First-principles data

HSE06 run on Hg2NbF6(10-10) [P-31m, No. 162], 13.0 Å film finished: DOS near E_F (about ±0.2 eV) = 0.078 states/eV per atom
r2SCAN+rVV10 run on Tl3SCl [C2/m, No. 12], substitutional lead impurity at the thallium site (Pb_{Tl}) (next to 3 S), 1 in 18 finished: a = 12.17 Å, unit cell dimension b = 3.988 Å, lattice parameter c = 12.36 Å, doped-site bond distance d_avg, averaged over the 3 nearest neighbours = 2.722 Å, atomic volume change ΔΩ/Ω_0 = -0.470 %
r2SCAN+SOC run on Na3Ba3As2Bi [P-62m, No. 189] (remark: doubtful: it includes the strain energy of another functional's geometry) finished: formation energy per atom = -1.0 eV atom⁻¹
HSE12s run on VGe2O6(001) [C2/c, No. 15], 5.2 Å film finished: magnetic moment per atom = 0.1 μB/atom
MACE-MPA-0 (machine-learned potential) run on BaCdSe2O8 [P-1, No. 2] finished: V/N = 16 Å³ per atom
r2SCAN+D3(BJ) run on ordered BiSbS0.5Te2.5 [Cm, No. 8], substitutional arsenic impurity at the tellurium site (As_{Te}) (site 5 of 5), 1 in 15 finished: a = 7.368 Å, unit cell dimension b = 4.231 Å, lattice parameter c = 20.37 Å, doped-site bond distance d_avg, averaged over the 3 nearest neighbours = 2.743 Å, atomic volume change ΔΩ/Ω_0 = -2.021 %
HSE06+D3(BJ) run on beta-InSe [P63/mmc, No. 194], substitutional carbon impurity at the indium site (C_{In}), 1 in 16 (remark: doubtful: it includes the strain energy of another functional's geometry) finished: ΔE_sub = 5.6 eV
PBEsol run on CrRuIrGa, (110)-oriented film, about 10 Å thick, with Mo for the outermost Cr finished: work function φ = 4.8 eV
r2SCAN+D3(BJ) run on PbZnTe2 [P3m1, No. 156] finished: conduction-band effective mass = 0.10 m_0
r2SCAN run on ordered Mg0.5Zn0.5La2Ag [C2/m, No. 12] finished: a = 9.423 Å, unit cell dimension b = 5.439 Å, lattice parameter c = 9.395 Å, calculated density = 6.308 g/cm^3, mean nearest-neighbour distance = 3.205 Å, average nearest-neighbor distance around Zn (CN = 8) = 3.222 Å
r2SCAN run on AgAl3AsPTe2 [I212121] finished: V/N = 26 Å³ per atom
r2SCAN run on Al5P4Sb [Imm2] finished: formation energy per atom = -0.6 eV atom⁻¹
r2SCAN+SOC run on TiTa2Mo5 [I4/mmm, No. 139], neutral titanium on the tantalum site (Ti_{Ta}), 32-atom cell finished: DOS near E_F (about ±0.4 eV) = 0.861 states/eV per atom
TM run on Zr2NiAl8 [P4/mmm, No. 123], neutral zirconium self-interstitial (Zr_{i}), 44-atom cell, from the pure elements (remark: doubtful: it includes the strain energy of another functional's geometry) finished: E_f = -0.6 eV
PBEsol run on USbSe(100) [P4/nmm, No. 129], 10.2 Å film finished: DOS near E_F (about ±0.2 eV) = 2.114 states/eV per atom, spin polarization around the Fermi energy = 89.52 %
HSE06 run on MnN4H8Cl2 [C2/m], C substituting for N, 1 in 12 finished: calculated largest spacing between adjacent energy levels near the Fermi level = 2.672 eV, calculated electronic gap between occupied and empty levels = 2.672 eV, total spin moment per cell = 14 μ_B, largest on-site spin moment = 4.503 μ_B